[r²SCAN] Y3ONS2 (C2/m): rms displacement at 298 K (Y, a) = 0.072 Å, rms displacement at 298 K (Y, b) = 0.067 Å, rms displacement at 298 K (Y, c) = 0.072 Å, rms displacement at 298 K (O, a) = 0.075 Å, rms displacement at 298 K (O, b) = 0.075 Å, rms displacement at 298 K (O, c) = 0.078 Å
[r²SCAN] Li2GaAlSe4 (I-4): rms displacement at 298 K (Li, c) = 0.160 Å, rms displacement at 298 K (Li, perpendicular to c) = 0.145 Å, rms displacement at 298 K (Ga, c) = 0.105 Å, rms displacement at 298 K (Ga, perpendicular to c) = 0.109 Å, rms displacement at 298 K (Al, c) = 0.104 Å, rms displacement at 298 K (Al, perpendicular to c) = 0.107 Å
[r²SCAN] SrMg5P4 (P-3m1): rms displacement at 298 K (Sr, c) = 0.089 Å, rms displacement at 298 K (Sr, perpendicular to c) = 0.089 Å, rms displacement at 298 K (Mg, c) = 0.104 Å, rms displacement at 298 K (Mg, perpendicular to c) = 0.106 Å, rms displacement at 298 K (P, c) = 0.086 Å, rms displacement at 298 K (P, perpendicular to c) = 0.088 Å
[r²SCAN] BaHg2O2Cl2 (P4/mbm): rms displacement at 298 K (Cl, c) = 0.125 Å, rms displacement at 298 K (Cl, perpendicular to c) = 0.156 Å
[r2SCAN+rVV10] Tl2ZrS3 (P2_1/m): rms displacement at 298 K (S, a) = 0.109 Å, rms displacement at 298 K (S, b) = 0.099 Å, rms displacement at 298 K (S, c) = 0.117 Å
[r2SCAN+U] Ba3CoRu2O9 (P-3m1): rms displacement at 298 K (Ba, c) = 0.072 Å, rms displacement at 298 K (Ba, perpendicular to c) = 0.073 Å, rms displacement at 298 K (Co, c) = 0.068 Å, rms displacement at 298 K (Co, perpendicular to c) = 0.069 Å, rms displacement at 298 K (Ru, c) = 0.052 Å, rms displacement at 298 K (Ru, perpendicular to c) = 0.053 Å
[r2SCAN+rVV10] AgMg2InSe4 (Cm): rms displacement at 298 K (In, a) = 0.133 Å, rms displacement at 298 K (In, b) = 0.132 Å, rms displacement at 298 K (In, c) = 0.151 Å, rms displacement at 298 K (Se, a) = 0.141 Å, rms displacement at 298 K (Se, b) = 0.146 Å, rms displacement at 298 K (Se, c) = 0.142 Å
[r²SCAN] Gd2VO4(AsO4) (I-4m2): rms displacement at 298 K (Gd, c) = 0.064 Å, rms displacement at 298 K (Gd, perpendicular to c) = 0.072 Å, rms displacement at 298 K (V, c) = 0.060 Å, rms displacement at 298 K (V, perpendicular to c) = 0.071 Å, rms displacement at 298 K (As, c) = 0.060 Å, rms displacement at 298 K (As, perpendicular to c) = 0.071 Å
[r2SCAN+U] Li2NiO3 (C2/m): rms displacement at 298 K (Li, a) = 0.108 Å, rms displacement at 298 K (Li, b) = 0.103 Å, rms displacement at 298 K (Li, c) = 0.105 Å, rms displacement at 298 K (Ni, a) = 0.049 Å, rms displacement at 298 K (Ni, b) = 0.049 Å, rms displacement at 298 K (Ni, c) = 0.053 Å
[r2SCAN+U] MgV4O10 (P-1): rms displacement at 298 K (Mg, a) = 0.094 Å, rms displacement at 298 K (Mg, b) = 0.069 Å, rms displacement at 298 K (Mg, c) = 0.082 Å, rms displacement at 298 K (V, a) = 0.071 Å, rms displacement at 298 K (V, b) = 0.070 Å, rms displacement at 298 K (V, c) = 0.065 Å
[r²SCAN] Ag2MgSiS4 (I-4): rms displacement at 298 K (S, c) = 0.127 Å, rms displacement at 298 K (S, perpendicular to c) = 0.117 Å
[r²SCAN] FeCoP (Pnma): rms displacement at 298 K (P, a) = 0.063 Å, rms displacement at 298 K (P, b) = 0.060 Å, rms displacement at 298 K (P, c) = 0.057 Å